crystal & system & method & remark & result \\
\hline
Cl/O/W(110) (10.6 Cl nm⁻² adsorbed after ½ ML O in threefold hollows with 2×1 order) & 1.13 nm² cell & rev-vdW-DF2//r2SCAN+rVV10 & a rebuilt layer, which a real surface needn't reach; r2SCAN+rVV10 missed its lab check on level shifts & surface work function 6.22 eV; ΔWF vs. unmodified surface 0.96 eV \\
α-cristobalite SiO2(101) with 4.9 Cl per nm² & etch step (*O)2SiCl2 + HCl(g) + H2O(g) → (*O)SiCl3 + *OH + H2O(g) (HCl breaking the Si-O back bond, with H2O as the proton's relay; once the site has reacted with 1 HCl), 1.63 nm² cell & r2SCAN+rVV10 & - & HOMO level of the slab before the etch step (E_vac = 0) -8.29 eV; lowest unoccupied level of the slab relative to the vacuum level before reaction -1.85 eV; transition-state shift in the cell's outward dipole moment, referenced to the surface before the step 0.15 e Å \\
adsorbate-free Co (0001) facet & Si atom (in SiH; bonded to H, and to 3 Co of the surface) of the adsorbed product of the step SiH3* → SiH2* + H* (earlier: SiH4 dissociates at its bond to H), coverage 1.19 per nm² & r2SCAN ΔSCF on r2SCAN+rVV10 geometries & its lab check passed, but had no case like this; the product may have lower forms & E_B(Si 2p3/2) (E_F = 0, calibrated to one experimental line) 99.27 eV \\
subsurface interstitial F under the stepped Mo(321) surface & the most weakly bound atom of an adsorbed layer of 10.8 F atoms/nm² (6 per cell), with the others left on the surface, most stable site up to 2.15 Å deep & rev-vdW-DF2 & - & lowest of the three vibrational frequencies of F (host atoms fixed) 290 cm^-1; middle of three vibrational eigenfrequencies with only the F atom free to move 337 cm^-1; F local vibrational mode (LVM) frequency, highest of three, host frozen 468 cm^-1 \\